S at the coherent interface of Ir(111) with Ru(0001) (one solute atom per 0.77 nm², matched at 1:1 surface cells, rotated by 0°, Ru strained by 0.5% and 0.5%) was studied in RPBE (remark: the same calculation in r2SCAN missed its lab check; an idealized interface, with no sites tried inside the Ru; the conductor would break within itself first), where its free-surface minus interface segregation energy per solute atom (Rice-Wang, negative = embrittling), with the solute on the Ru fracture surface equals -4.77 eV.

Within PBEsol, fluorine at the coincidence-lattice interface of iridium (111) with the nitrogen-terminated (111) face of TiN (one solute atom per 1.02 nm², matched at 16:13 surface cells, rotated by 13.9°, TiN strained by 0.8% and 0.8%) (remark: the same calculation in r2SCAN missed its lab check; an idealized interface, with no sites tried inside the TiN) is found to have a change in ideal work of separation per segregant atom, Rice-Wang thermodynamic model, segregant on the TiN fracture surface (negative if embrittling) of -2.24 eV.

substitutional Cu at the Al site of the Σ5 (310)[001] symmetric tilt grain boundary in CsCl-type RhAl (one solute atom per 0.84 nm²) was studied in RPBE (remark: not checked against measurements), where its Rice-Wang embrittlement energy per solute atom, signed negative for embrittlers and positive for cohesion enhancers, solute at its lowest-energy site on either fracture surface equals 0.39 eV.

Within r2SCAN, interstitial B at the coincidence interface of NiAl(110) with Si-terminated 3C-SiC(111) (one solute atom per 1.16 nm², matched at 10:14 surface cells, rotated by 10.9°, SiC strained by 1.4% and -0.6%) (remark: this method missed its lab check; an idealized interface, with no sites tried inside the SiC; a lower, rearranged form isn't counted) is found to have a change in ideal work of separation per segregant atom, Rice-Wang thermodynamic model, segregant on the NiAl fracture surface (negative if embrittling) of 0.56 eV and a ΔW_sep (solute on the NiAl fracture surface) of 0.08 J/m2.